First-principles data

[DFT (r2SCAN)] RhPt3Sn (Cmcm): field gradient Vzz (Rh) = -4.36 ×10²¹ V/m², field gradient's asymmetry (Rh) = 0.44, field gradient Vzz (Sn) = -1.26 ×10²¹ V/m², field gradient's asymmetry (Sn) = 0.67